First-principles data

Within HSE06, W at the Mg position (W_{Mg}) in orthorhombic MgGeN2 in Pna21 (1 in 8) is found to have a lattice constant a of 5.490 Å, a lattice constant b of 6.692 Å, a lattice constant c of 5.131 Å, a mean distance from the doped site to its 4 nearest neighbours of 2.157 Å and a change in volume per atom of 0.721 %. Within HSE06, Ba3CaRu2O9 in P63/mmc (remark: not the ground state) is found to have a calculated widest gap near the Fermi level of 1.702 eV, a calculated gap between filled and empty levels of 1.702 eV and a largest spin moment on one atom of 1.157 μB.